| crystal | symmetry | system | method | electronic DOS in a window of about ±0.2 eV centered on the Fermi energy [states/eV per atom] |
|---|---|---|---|---|
| RuCo2CuAl4 | I4/mmm, No. 139 | (001) biaxial strain, ε = +1.5% | WC | 0.485 |
| NbV5 | P-3m1, No. 164 | ε_[0001] = -2%, uniaxial | WC | 1.612 |